DFT results

When Ga5IrY (P4/mmm, tetragonal) is calculated with DFT (PBEsol), the lowest optical phonon frequency at Γ (imaginary shown as negative) is 77.99 cm^-1, the ρ_ph(300 K) in the ab plane is 16.47 μΩ-cm, the c-axis resistivity due to electron-phonon scattering at room temperature is 22.90 μΩ-cm, the λ is 0.403 and the electronic mean free path ℓ at room temperature is 9.057 nm. When Al10NbTa (P312, trigonal) is calculated with revTPSS, the cell volume per atom is 16.0 Å^3/atom. We ran MS-B86bl on NSnTi2 (P6_3/mmc, hexagonal) and found that its density of states N(E) averaged over approximately E_F ± 0.2 eV is 0.680 states/eV per atom. When Ge3Si3Sn4 (Cm, monoclinic) is calculated with DFT (r2SCAN) (remark: doubtful: the gap is so narrow that the bands may be inverted), the m_e* is 0.14 mₑ. We ran vdW-DF2 on Ta4AlGe (I422) and found that its cell volume per atom is 17.9 Å^3/atom. We ran DFT (r2SCAN) on NbPt2 (Immm, orthorhombic) (+4.5% shear strain between [100] and [001]) and found that its lowest optical phonon frequency at Γ (imaginary shown as negative) is 103.0 cm^-1. When OSe2Sr3 (P-3m1, trigonal) (on the lattice of Sr3OS2) is calculated with DD-RSH-CAM, the computed E_g is 3.34 eV. We ran DFT (PBEsol) on Bi2Si2O7 (C2/m) (at 12 GPa) and found that its computed E_g is 2.83 eV. We ran hybrid DFT (HSE06) on Ge2PdPtZr2 (P-6m2, hexagonal) and found that its density of states N(E) averaged over approximately E_F ± 0.2 eV is 0.548 states/eV per atom. When Al2Ti5 (C2/m, monoclinic) is calculated with DFT (r2SCAN), the a is 9.376 Å, the lattice parameter b is 3.872 Å, the lattice parameter c is 6.435 Å, the ρ is 4.197 g/cc, the average nearest-neighbor distance is 2.797 Å and the cell angle beta (conventional cell) is 96.47 °. We ran WC on barium titanium selenide (P4mm, tetragonal) and found that its lowest optical phonon frequency at Γ (imaginary shown as negative) is -30.46 cm^-1. We ran PET-OMat-S (machine-learned potential) on Au2Ge2ScY (P3m1, trigonal) (-0.8% biaxial strain in the (0001) plane) and found that its strain energy per atom is 1.760 meV atom⁻¹ and its mean in-plane normal stress in the tension-positive convention is -1.797 GPa.